Calculated properties

PW6B95-D3(BJ)//ωB97X-D3(BJ) run on reaction of Al(CH3)(OH)2 with H2O to form Al(OH)3 and CH4 in the gas phase finished: heat of reaction ΔH at 298 K = -132.0 kJ mol⁻¹
LAK on r2SCAN geometries run on amorphous In-Ga-Zn oxide (In:Ga:Zn = 1:4:1), Ga atom (bonded to 6 O; 3.73 Å from the defect) at an O vacancy (charge 0; the missing O was bonded to 1 In, 2 Ga and 1 Zn; nearest metals Ga at 1.5 Å, Zn at 1.8 Å, In at 2.3 Å, Ga at 2.8 Å and Zn at 3.1 Å) (remark: such values missed their lab check; a learned potential made the glass) finished: ⁷¹Ga C_Q = 23.2 MHz
HSE06+rVV10 on r2SCAN+rVV10 geometries run on one Ga atom on suspended single-layer 1H-WSe2 with one O substituting for Se on the upper side (remark: not checked against measurements) finished: permeation barrier through the sheet from the upper side, relative to the adsorption site where the atom lands = 3.80 eV, Ea for penetration of the sheet from below, from the landing site = 3.28 eV
PBEsol on HSE06 geometries run on corundum (Al2O3), complex of a Mg substitutional on Al and a Cu interstitial, charge +1, spin 1/2, about C1 symmetry, nucleus: Al with 6 O at 1.82 to 1.98 Å and 1 Cu at 2.26 Å, 2.26 Å from the atom with the most spin finished: e²qQ/h of ²⁷Al = -2.28 MHz, net spin within the atom's Voronoi cell = -0.003 electrons
PBE0-D3(BJ)//ωB97X-D3(BJ) run on gas-phase dissociative ionization e⁻ + SbCl3(NHMe2) → SbCl3 + HNMe2⁺ + 2 e⁻ (remark: not checked against measurements) finished: thermochemical threshold at 0 K = 8.68 eV
HSE06 run on V_As near the Al2O3/As-terminated In0.5Ga0.5As(001) interface, In0.5Ga0.5As side of interface 1 (upper As-terminated (001) face, against Al2O3), 9.7 Å deep, coordinated by 2 Ga + 2 In (remark: one site in one model; one charge is only metastable; not converged with the cell's size; this method missed its lab check; includes rebonding) finished: optical (vertical) defect level for charge 0 → -1, referenced to the valence band edge of In0.5Ga0.5As = 0.97 eV, relaxation energy after the vertical transition from charge 0 to -1 = 0.31 eV, optical (vertical) defect level for charge -1 → 0, referenced to the valence band edge of In0.5Ga0.5As = 0.40 eV, relaxation energy after the vertical transition from charge -1 to 0 = 0.26 eV, ΔQ = (Σ mi ΔR_i²)^½ between charge states 0 and -1 = 6.8 amu^½ Å
GGA-PBEsol run on NiSi2, open step edge parallel to [11-2] between (111) terraces, fluorite structure, unreconstructed, Si-Ni-Si trilayer-terminated terraces, stoichiometric single-layer step, vicinal (597) surface, terrace width 13.3 Å, most stable edge termination in PBEsol at mid-range chemical potentials, lowest-coordinated atom 5-fold Si, for the 9-fold coordinated Si atom (cutoff 2.80 Å) finished: z − z_bulk (z along the outward normal of the vicinal surface) = 0.08 Å, average bond length change relative to bulk = -0.1 %
DD-r2SCAN run on AlN, complex of a Ca substitutional on Al and a Ge substitutional on Al, lowest-energy structure taken separately for each charge (remark: the pair may not be bound; not checked against measurements) finished: transition level (0/2-) above Ev = 5.71 eV, pressure coefficient of the (0/-2) charge transition level with respect to the valence band edge = 29 meV/GPa, shift per unit pressure of the (0/-2) trap depth measured from the conduction band edge, EC − ET = 15 meV/GPa
rev-vdW-DF2 run on (2×1) reconstruction of clean Si(001), band of the antisymmetric Ge-H stretch of GeH2 bonded to two Ge (mixed with the antisymmetric Ge-H stretch of GeH2 bonded to Ge; one mode per cell) at the reacting site after the step Ge2H6(g) → Ge2H5* + H* (at the two atoms of one dimer (bare Si and bare Ge)), in-plane cell area of 2.4 nm² (remark: the product may have lower forms) finished: harmonic wavenumber = 2053 cm-1
optB88-vdW//rev-vdW-DF2 run on SiHI2 on MnP-type RhSi(011) (axes b < a < c), Si termination, precovered with 12.6 Si per nm², in-plane cell area 1.58 nm² (remark: the same calculation in rev-vdW-DF2 missed its lab check on clean surfaces; an adsorbed state may be short-lived; the search may have missed a lower arrangement of the layer) finished: change in adsorption energy relative to the clean surface (positive = weaker binding) = 0.64 eV
r2SCAN+rVV10 run on amorphous Si40O70 cell representing SiOₓ at x = 1.75, reaction Si-O + HBr → Si-Br + H-O of one molecule with one Si-O bond, cleavage of one 1.63 Å bond selected for a low-lying TS, attacked Si coordinated to 3 O and 1 Si, departing O to 2 Si, bond angle 129° at that O (remark: the glass is a bond-switching model; the highest of 2 saddles; rough, as the saddle's unstable mode wasn't resolved) finished: change in zero-point energy from the isolated gas molecule and empty glass to the transition state = 0.15 eV
rev-vdW-DF2 run on atomic Rh adsorbed on Rh(111) precovered with 11.9 Zn per nm², 1.01 nm² cell finished: Bader charge on the adsorbate (net) = -0.32 e, change in work function due to adsorption = 0.06 eV, highest harmonic wavenumber of the adsorbate = 152 cm-1
HISS run on monoclinic HfO2 (P2_1/c, No. 14), complex of a Sr substitutional on Hf and a Li interstitial, spin-polarized, total moment 1 μB at charge state 0 and 0 μB at charge state -1, not the lowest-energy structure but a metastable one at charge state -1 (remark: one charge is never the lowest (negative U); such values missed their lab check) finished: emission linewidth at 0 K for electron capture by the 0 charge state = 0.59 eV
r2SCAN+rVV10 run on (0001) surface of β-Si3N4 bearing 6.0 NH2 and 6.0 NH per square nanometer, band of the antisymmetric N-C stretch of CH3 bonded to N (one mode per cell) at the reacting site after the step N-H* + SiMe3(NMe2) → N-SiMe2(NMe2)* + CH4, in-plane cell area of 1.5 nm² (remark: not checked against measurements; the product may have lower forms) finished: surface-normal component of the infrared intensity per cell = 4.0 km/mol
DD-RSH-CAM run on cristobalite-like GeSe2 (I-42d), Pb on Ge's site (remark: spin-orbit coupling matters here, and is left out) finished: transition level (0/2-) above Ev = 1.96 eV, transition level (0/2-) below Ec = 0.89 eV
harmonic transition-state theory on rev-vdW-DF2 run on reaction dmap* → CH3N(CH2)CH2CH(CH3)O* + H* on Al/Cu-terminated θ-CuAl2(101), dmap: 1-dimethylamino-2-propoxide (remark: this method missed its lab check on barriers) finished: log10 kf(200 °C) in s⁻¹ = -3.5, log10 kf(300 °C) in s⁻¹ = -0.6, log10 kf(400 °C) in s⁻¹ = 1.4